{"compound": "Cd3HgZnSe5", "space_group": "Cm", "system": "neutral Cd vacancy (site 2 of 4), 40-atom cell, from the pure elements", "method": "LDA", "remark": "doubtful: it includes the strain energy of another functional's geometry", "formation enthalpy [eV]": 3.19}